Calculated properties

Within RPBE + defect scattering theory, the point defect Mn<sub>Au</sub> in gold (Fm-3m) (remark: the functionals differ widely) is found to have a residual resistivity in the dilute limit of 2.67 μΩ cm per at.%.